Computed values

With r²SCAN+rVV10, we obtain for a C atom (in C2H5Al; bonded to 2 H and Al) of the adsorbed product of the step O-AlMe2* + H → O-AlMe(CH2)* + H2 (earlier: AlMe3 monomer binds at O-H and loses Me as CH4) on low-cristobalite SiO<sub>2</sub> (101) facet terminated by single silanols at 4.9/nm² (coverage 0.61 per nm²) (remark: the product may have lower forms) a C–H bond length of 1.09 Å, a C–Al bond length of 1.95 Å and a z − z(top heavy atom of the adsorbate-free surface) of 1.8 Å.